Simulation summary

With PET-MAD-S 1.6 (machine-learned potential), we obtain for substitutional arsenic on the silicon site (site 3 of 3) in monoclinic PdPtSi (Pm, #6) (1 in 12) a substitution energy of 1.51 eV.

With r2SCAN, we obtain for substitutional iridium on the palladium site (site 1 of 3) in orthorhombic Ni2Pd4Ge2Si (Amm2, #38) (1 in 16) a substitution energy of 0.58 eV.

Calculations on substitutional iridium on the gallium site in wurtzite gallium monophosphide (1 in 18) with BLYP (remark: doubtful: it includes the strain energy of another functional's geometry) yield a substitution energy of 1.61 eV.

Calculations on substitutional lead on the silicon site (site 1 of 3) in monoclinic ZnRu6Si5 (C2/m, #12) (1 in 10) with r²SCAN+rVV10 yield a substitution energy of 3.81 eV.

Calculations on Sb substituting for Te (next to 4 Hg) in CdHg4Se2Te3 (F222) (1 in 9) with r²SCAN+D4 (remark: doubtful: it includes the strain energy of another functional's geometry) yield a substitution energy of 1.10 eV.

Calculations on substitutional aluminum on the lithium site in tetragonal Ni2LiP2 (I4/mmm, #139) (1 in 5) with HSE06 (remark: doubtful: it includes the strain energy of another functional's geometry) yield a substitution energy of 1.30 eV.

Calculations on substitutional nitrogen on the oxygen site (4-fold site) in orthorhombic Cu2CaO3 (Pmmn, #59) (1 in 24) with LDA (remark: doubtful: it includes the strain energy of another functional's geometry) yield a substitution energy of 3.79 eV.

With r²SCAN+rVV10, we obtain for substitutional nickel on the manganese site in namansilite (MnNaSi2O6) (1 in 4) (remark: doubtful: it includes the strain energy of another functional's geometry) a substitution energy of 2.48 eV.